[LAK on r2SCAN geometries] non-crystalline InGaZnO₄, Zn atom (bonded to 4 O; 3.95 Å from the defect) at an O vacancy holding two H (charge 0; as two H on metals; the missing O was bonded to 1 In, 1 Ga and 1 Zn; nearest metals Ga at 1.9 Å, Zn at 2.3 Å, In at 2.5 Å, Ga at 2.8 Å and Ga at 3.1 Å) (remark: such values missed their lab check; a learned potential made the glass; includes a lasting rearrangement of the glass): quadrupole coupling C_Q of ⁶⁷Zn = 27.6 MHz